First-principles data

* gaseous MgBr(OH), name: bromo(hydroxo)magnesium: ωB97X-D3(BJ) Hirshfeld charge on the Mg atom 0.72 e, Hirshfeld charge on the Br atom -0.34 e, Hirshfeld charge on the hydroxo ligand -0.38 e
* gaseous Zn(CH2Ph)Cl, name: (benzyl)chlorozinc: ωB97M-V//ωB97X-D3(BJ) C 2p share of the orbital emptied by vertical ionization 89 %, Zn 4s share of the orbital emptied by vertical ionization 5 %, root-mean-square radius of the orbital emptied by vertical ionization 2.2 Å
* diamond-cubic Ge, Pd substitutional, neutral: r2SCAN (remark: rough, as its electronic state depends on the k-points; rough, as an atom is too loosely held to be harmonic; rough, as its distortion may be an artifact of one k-point) stretching force constant between Pd and Ge (the nearest Ge) 7.3 eV/Å², stretching force constant between Pd and Ge (the 2nd nearest Ge) 7.9 eV/Å², stretching force constant between Pd and Ge (the 3rd to 4th nearest Ge) 6.2 eV/Å²
* methyl-terminated amorphous SiO2 with residual OH (2.8 Si-CH3 and 1.4 OH per nm²), a model of SiOCH, reaction OH* + FC6H4NH2 → C6H5FN* + H2O, 1.45 nm² cell, gas at 10 Pa: transition-state theory on ωB97M-V//r2SCAN+rVV10 (remark: not checked against measurements; one patch of a glass that a learned potential made; the slab may have a lower form; with estimated vibrations) Arrhenius activation energy of desorption of the gaseous product (250 °C) 0.36 eV, log10 of the rate constant of desorption of the gaseous product in s⁻¹ (250 °C) 12.9
* Ni at the fcc Cu Σ5 (310)[001] symmetric tilt GB, substituting for Cu 1.6 Å from the boundary plane, one solute atom per 0.81 nm²: r2SCAN (remark: this method missed its lab check) segregation energy from a substitutional site in bulk Cu (negative if bound) 0.09 eV
* Zn/Zr co-substituted wurtzite GaN with cation-site fractions of 16.7% Zn and 16.7% Zr, (0001) film at 0% biaxial strain, one quasi-random Ga32Zn8Zr8N48 cell: r2SCAN+rVV10 (remark: the same calculation in HSE06 missed its lab check) calculated band gap (counting any defect levels) 1.7 eV
* a 5-atom Sb cluster on bare TiN(111), ending in Ti, lowest form found, unreacted with the surface: r2SCAN+rVV10 (remark: this method missed its lab check; a larger cell may hold a lower, longer shape; the program warned about an electronic state; the slab's magnetism may be an artefact) energy to detach one atom as an isolated adatom -0.39 eV
* SiBrI2 adsorbed on Si-terminated hexagonal MoSi2(10-11): r2SCAN+rVV10//rev-vdW-DF2 (remark: the same calculation in rev-vdW-DF2 missed its lab check; the surface itself rearranges) formation energy (against HBr(g), SiH4(g), HI(g) and H2(g)) -3.54 eV